Calculated properties

Task: estimate the r²SCAN+rVV10 result for a loss peak (mostly the O-H stretch of weakly hydrogen-bonded OH bonded to Si; the lower in wavenumber of 2 such) in the infrared difference spectrum (after less before, reacting groups only, field normal to the surface, 20 cm-1 line width) of the step O-H* + Hf(MeCp)2Me(OMe) → O-Hf(MeCp)Me(OMe)* + MeCpH on low-cristobalite SiO2(101) (single-silanol coverage: 4.9 nm⁻²) (1.6 nm² surface cell) (remark: such values missed their lab check in r2SCAN+rVV10; the product may have lower forms).
Answer: harmonic wavenumber 3697 cm-1

Task: estimate the LAK on r²SCAN geometries result for an O atom (bonded to 2 In and 2 Zn; 3.59 Å from the defect) at an O vacancy (charge 0; the missing O was bonded to 2 In and 1 Zn; nearest metals In at 1.2 Å, In at 2.1 Å, Zn at 2.2 Å, Zn at 3.1 Å and In at 3.4 Å) in In-Zn-O in the amorphous phase (In:Zn at. ratio 5:1) (remark: such values missed their lab check; a learned potential made the glass).
Answer: quadrupole coupling C_Q of ¹⁷O 2.32 MHz

Task: estimate the LDA on r²SCAN+rVV10 geometries result for a free-standing (011) film of 5 cation layers cut from polar orthorhombic (Pmn21) HfO2 (indexed on a 3.4 × 5.1 × 3.8 Å cell, with 1 HF taken up on each face per 43 Å² cell, faces named by its polarization as cut) (remark: not checked against measurements; the film left that phase as it relaxed, and what it became depends on the search; sensitive to the arrangement of H).
Answer: vacuum level at the polarization's positive face minus that at its negative face -0.07 eV

Task: estimate the r2SCAN meta-GGA result for Pd2Si (dipalladium silicide) (space group P-62m, #189) (Fe2P-type phase, stretched in the [0001] direction under uniaxial stress conditions).
Answer: transverse strain (perpendicular to the load and to [2-1-10], at 1% tensile strain) -0.4 %, transverse strain (perpendicular to the load and to [2-1-10], at 2.5% tensile strain) -0.9 %, transverse strain (perpendicular to the load and to [2-1-10], at 5% tensile strain) -1.8 %, transverse strain (perpendicular to the load and to [2-1-10], at 7.5% tensile strain) -2.6 % and transverse strain (perpendicular to the load and to [2-1-10], at 10% tensile strain) -3.3 %

Task: estimate the r2SCAN meta-GGA result for strontium on the zirconium site (SrZr) in PbZrO3 (lead zirconium oxide) (space group Pbam, #55).
Answer: Bader charge of the Sr atom (defect charge 0) 1.59 e and Bader charge of the Sr atom (defect charge -2) 1.57 e

Task: estimate the ωB97X-D3(BJ) result for Rh(Me-amd)(CO)2 + GeH4 → RhH(Me-amd)(GeH3)(CO)2 (oxidative addition, gas phase) (Me-amd: N,N'-dimethylacetamidinate).
Answer: Ge-H distance (broken bond, in the product) 2.66 Å, Ge-H Mayer bond order (broken bond, in the product) 0.05, Rh-Ge distance (new bond in the product) 2.41 Å, Rh-Ge Mayer bond order (new bond in the product) 0.80, Rh-H distance (new bond in the product) 1.56 Å and Rh-H Mayer bond order (new bond in the product) 0.85

Q: What does r2SCAN meta-GGA give for zinc-blende-type AlN alloyed with Li and Ti at cation fractions of 2.08% and 4.17%, respectively (σ = 0, single SQS configuration, Al45Ti2LiN48) (remark: not checked against measurements)?
A: The lattice constant a is 4.384 Å.

Task: estimate the RPBE//rev-vdW-DF2 result for the reaction CH2CCH* → CH2C* + CH* on Al-terminated Ni2Al3(10-11) (remark: not checked against measurements).
Answer: reaction energy (each species adsorbed separately) -0.77 eV

Task: estimate the harmonic transition-state theory on optB88-vdW//rev-vdW-DF2 result for the reaction SiH3Cl* → SiH2Cl* + H* on Co/Si-terminated CoSi(100) precovered with 1.9 (EtCp) per nm² (1.56 nm² cell) (remark: the same calculation in rev-vdW-DF2 missed its lab check on clean surfaces' barriers; it may split as it lands).
Answer: log10 of the forward rate constant in s⁻¹ (200 °C) 8.9, log10 of the forward rate constant in s⁻¹ (300 °C) 9.7 and log10 of the forward rate constant in s⁻¹ (400 °C) 10.3

Q: What does r²SCAN+rVV10//rev-vdW-DF2 give for the Pt(CH3)2(CO)2* + O* → Pt(CH3)2(CO)* + CO2* step on the (111) surface of Pt (remark: the same calculation in rev-vdW-DF2 missed its lab check)?
A: The activation barrier from the separately adsorbed reactants is 1.04 eV.

Task: estimate the HSE06 on r²SCAN+rVV10 geometries result for a CuInP2S6-type monolayer of CuGaP2Se6 (relaxed from a polar start, dipole pointing up) (remark: not checked against measurements; another form is lower than the polar one).
Answer: out-of-plane 2D polarization (positive upward) 3.18 pC/m and electrostatic potential step (vacuum above minus below) 0.359 V

Q: What does transition-state theory on r²SCAN+rVV10 give for a single Zr adatom on θ-TaN(0001) carrying a complete NH layer on the next N sites (remark: this method missed its lab check on barriers; it has partly or wholly broken a bond of the surface; the program warned about an electronic state; the slab's magnetism may be an artefact; an idealized termination; the prefactor is assumed, and may be tenfold off)?
A: The rate per path of hopping in the easiest direction (25 °C) is 3.1e-14 s⁻¹, the rate per path of hopping in the easiest direction (100 °C) is 7.5e-09 s⁻¹, the rate per path of hopping in the easiest direction (250 °C) is 0.011 s⁻¹ and the rate per path of hopping in the easiest direction (400 °C) is 31 s⁻¹.

Task: estimate the ωB97M-V//r²SCAN+rVV10 result for the etch reaction InF3(s) + 3 Hdmae(g) → In(dmae)3(g) + 3 HF(g) (dmae = 2-dimethylaminoethoxide) of bulk InF3 (space group R-3c) (remark: only r2SCAN+rVV10 has a lab check's verdict).
Answer: overall reaction energy per atom removed 2.57 eV

Task: estimate the r2SCAN meta-GGA result for an O atom (bonded to 1 Ga and 3 Zn; 3.46 Å from the defect) at interstitial H (charge -1; as a hydroxyl; nearest metals Ga at 2.4 Å, Zn at 2.4 Å, Zn at 2.5 Å, Zn at 2.6 Å and Zn at 2.7 Å) in Ga-Zn-O in the amorphous phase (Ga:Zn at. ratio 1:2) (remark: not checked against measurements; a learned potential made the glass; metals trap two of the electrons, and in HSE06 such forms are almost never as stable as charge +1; without the cell's charged background, about 0.2 eV higher per unit of positive charge; with the core hole its sign may differ).
Answer: initial-state O 1s binding-energy shift (relative to its element's mean in the defect-free film) 0.90 eV and initial-state O 1s binding-energy shift (relative to the same atom without the defect) 0.60 eV

Q: What does PBE0-D3(BJ)/SMD//B3LYP-D4 give for rupture of the Hf-O bond in Hf(OH)3-OAl(OH)2(H2O), a doped or mixed HfO2 cluster model, by HCl (aq) (with 3 extra waters treated explicitly, 1 mol L⁻¹ preassembled etchant, direct pathway involving no adduct) (remark: this method missed its lab check; includes the metal's uptake of water; the metal may hold too few waters; forms with a further bridge, which can be much lower, were left out)?
A: The Gibbs energy of the reactant complex relative to the separated reactants (25 °C) is -86.3 kJ/mol, the Gibbs energy of the transition state relative to the separated reactants (Hf-Cl forms and Hf-O breaks, 25 °C) is -30.6 kJ/mol and the Gibbs energy of the product complex relative to the separated reactants (25 °C) is -84.0 kJ/mol.

Q: What does HSE06 on r²SCAN geometries give for the recoil ejection of GeF from the surface of (100) germanium substrate, originally bare with buckled dimers in a p(2×2) pattern, that has taken up 6.3 × 10¹⁴ F atoms cm⁻² (outward momentum normal to the surface imparted to the entire GeF moiety, attached via 3 Ge–Ge bonds with its Ge lying 1.64 Å beneath the topmost atom, 1.28 nm² simulation cell, 0 K) (remark: the same calculation in r2SCAN missed its lab check on differences between elements' cohesive energies)?
A: The frozen-atom removal energy (to take neutral GeF far away with every atom frozen) is 4.78 eV.

Q: What does optB88-vdW//rev-vdW-DF2 give for CH3CCHC on Al/Cu-terminated θ-CuAl2(101) (remark: the same calculation in rev-vdW-DF2 missed its lab check)?
A: The formation energy (against CH4(g) and H2(g)) is 4.49 eV.

Task: estimate the r2SCAN meta-GGA result for S-substituted GaP (F-43m, 3.12% S occupancy on the P site, 7.7×10²⁰ cm⁻³) (periodically repeated neutral dopants, lattice constants fixed at the undoped r2SCAN values, no SOC) (remark: the same calculation in HSE06 missed its lab check).
Answer: calculated change in the band gap on doping (between the host-like band edges) 0.005 eV

Q: What does harmonic transition-state theory on RPBE//rev-vdW-DF2 give for *HfH(NH) → *Hf(NH) + *H on the Hf/N-terminated HfN(100) facet?
A: The log10 of the forward rate constant in s⁻¹ (200 °C) is 2.6, the log10 of the forward rate constant in s⁻¹ (300 °C) is 4.5, the log10 of the forward rate constant in s⁻¹ (400 °C) is 5.8 and the log10 of the backward rate constant in s⁻¹ (300 °C, per site at unit coverages) is 9.9.

Q: What does r2SCAN meta-GGA give for an O atom (bonded to 4 In; to 3 In without the defect; 3.57 Å from the defect) at interstitial H (charge -1; as H on metal; nearest metals In at 1.8 Å, In at 2.1 Å, In at 2.3 Å, In at 2.8 Å and In at 3.5 Å) in In-Ga-O in the amorphous phase (In:Ga at. ratio 3:1) (remark: not checked against measurements; a learned potential made the glass; usually not the lowest form at this charge; without the cell's charged background, about 0.2 eV higher per unit of positive charge; with the core hole its sign may differ)?
A: The initial-state O 1s binding-energy shift (relative to its element's mean in the defect-free film) is -0.09 eV and the initial-state O 1s binding-energy shift (relative to the same atom without the defect) is 0.32 eV.

Q: What does r²SCAN+rVV10 with HSE06 band edges give for iron in an interstitial position (Fe_i) in zinc-blende ZnTe (remark: a lower state may be missing; spin-orbit coupling matters here, and is left out; less sure for a partly filled d or f shell; a charge may not be stable)?
A: The transition level above valence band (+2/+1) is 0.18 eV and the transition level below conduction band (+2/+1) is 2.15 eV.

Task: estimate the PBE0-D3(BJ)/SMD//B3LYP-D4 result for the aqueous cleavage of the Si-Si bond of Si(OH)3-SiH2PH2 (a cluster model of phosphorus-doped silicon) by F⁻ (3 further explicit waters, etchant at 1 mol/L, an alternative to the lowest path found, associative path) (remark: this method missed its lab check).
Answer: Gibbs energy barrier at 25 °C (largest rise from the reactants or any minimum reached first) 48.9 kJ/mol

Q: What does rev-vdW-DF2 give for an ordered monolayer of the thiol C11H24S (R-SH → RS* + ½ H2, R = undecyl) on clean Ni(111) single-crystal surface (Γ = 3.85 molecules nm⁻², 1/cell) (remark: not checked against measurements; uncertain by about 0.2 μB)?
A: The change in the ferromagnetic slab's spin moment on coating is -0.4 μB per molecule.

Q: What does LAK on r²SCAN geometries give for an O atom (bonded to 2 In, 1 Ga and 1 Zn; to 1 In, 1 Ga and 1 Zn without the defect; 3.68 Å from the defect) at an O vacancy holding one H (charge -1; as H on metal; the missing O was bonded to 1 In, 1 Ga and 1 Zn; nearest metals Zn at 1.9 Å, Ga at 1.9 Å, In at 2.2 Å, Ga at 3.2 Å and In at 3.7 Å) in amorphous mixed oxide of indium, gallium and zinc in the atomic proportions 3:2:1 (remark: such values missed their lab check; a learned potential made the glass; metals trap two of the electrons, and in HSE06 such forms are almost never as stable as charge +1)?
A: The quadrupole coupling C_Q of ¹⁷O is -2.72 MHz.

Q: What does r²SCAN-D4//ωB97X-D3(BJ) give for the gas-phase insertion MoI4 + SiCl2 → Mo(SiCl2I)I3 (remark: the same calculation in ωB97M-V missed its lab check on transition metals' reaction enthalpies; the bond is only partly broken in the product)?
A: The reaction enthalpy at 298 K is -120.7 kJ/mol.

Q: What does r²SCAN+rVV10//rev-vdW-DF2 give for the reaction Mo(HN(CH3)2)(N(CH3)2)3(NH2)* → Mo(N(CH3)2)3(NH2)* + HN(CH3)2* on Mo/N-terminated β-Mo2N(001) (remark: the same calculation in rev-vdW-DF2 missed its lab check; may include the slab's own magnetism; the barrier may be too low, as DFT didn't follow the whole path)?
A: The activation barrier from the adsorbed reactant is 0.80 eV.

Q: What does HSE06 hybrid DFT give for Hg on In's site in zinc-blende InP (space group F-43m) (in its lowest form at each charge)?
A: The change in formation energy at a hydrostatic volume change of -1.5% (charge -1, Fermi level at the valence band top) is -6 meV, the change in formation energy at a hydrostatic volume change of +1.5% (charge -1, Fermi level at the valence band top) is 4 meV, the change in formation energy at -2% biaxial strain in the (001) plane (charge -1, Fermi level at the valence band top) is -85 meV, the change in formation energy at +2% biaxial strain in the (001) plane (charge -1, Fermi level at the valence band top) is -125 meV, the change in formation energy at -1% strain under uniaxial stress along [110] (charge -1, Fermi level at the valence band top) is -53 meV and the change in formation energy at +1% strain under uniaxial stress along [110] (charge -1, Fermi level at the valence band top) is -31 meV.

Task: estimate the r²SCAN+rVV10 result for polar o-HfO2 with 12.5% of the cations replaced by Y and 3.12% of the O sites left vacant as compensation (epitaxially strained to the (001) plane of the polar phase at -2% biaxial strain, in its own lowest-energy orientation, single Hf28Y4O62 SQS).
Answer: mean Bader charge of Y 2.25 e, mean Bader charge of Hf 2.72 e and mean Bader charge of O -1.37 e

Task: estimate the r²SCAN+rVV10 with HSE06 band edges result for germanium on the tellurium site (GeTe) in ordered Mg0.75Cd0.25Te (space group P-43m, #215) (alloy with ordered site occupancies, growth conditions best suited to forming the defect, μ_Ge − μ_Ge(elemental) = 0 eV, μ_Te − μ_Te(elemental) = -1.03 eV) (remark: not checked against measurements).
Answer: formation energy with Fermi level at valence band top (charge +3) 1.21 eV, formation energy with Fermi level at valence band top (charge +2) 1.32 eV, formation energy with Fermi level at valence band top (charge +1) 2.03 eV, formation energy with Fermi level at valence band top (charge 0) 2.76 eV, formation energy with Fermi level at valence band top (charge -1) 4.23 eV and formation energy with Fermi level at valence band top (charge -2) 6.48 eV

Task: estimate the binary-encounter-Bethe (BEB) theory on G0W0 levels//ωB97X-D3(BJ) result for gaseous IrCl(CO)3 (name: tricarbonylchloroiridium) (remark: not checked against measurements).
Answer: total electron-impact ionization cross section at 10 eV 0.185 Å², total electron-impact ionization cross section at 12 eV 1.14 Å², total electron-impact ionization cross section at 15 eV 3.18 Å², total electron-impact ionization cross section at 20 eV 6.62 Å², total electron-impact ionization cross section at 30 eV 12.3 Å² and total electron-impact ionization cross section at 50 eV 17.2 Å²

Q: What does r2SCAN meta-GGA give for an N vacancy near the interface of SiO2 on polar GaN surfaces (0.7 Å into the GaN from interface 2, the N face, (000-1), of GaN against SiO2, total charge +1, reaction: among the atoms of the N vacancy + H2, a step that breaks Ga-H and Si-H and forms Ga-H and Si-H) (remark: one path at one site in one model; a more direct path may be much lower; not checked against measurements)?
A: The forward barrier is 0.93 eV.

Task: estimate the r2SCAN meta-GGA result for a substitutional chlorine impurity (Cl_O) in amorphous In-Ga-Zn-O of composition In:Ga:Zn = 2:3:1 (O position, pre-defect bond distances (Å): 1.86 (Ga), 2.05 (Zn), 2.10 (In), 2.30 (In)) (remark: a learned potential made the glass; not checked against measurements; one site in one model).
Answer: Fermi level, counted upwards from the conduction band minimum, at which the ion takes two electrons and parts into a neutral O vacancy and a distant ion (charge +1) 0.25 eV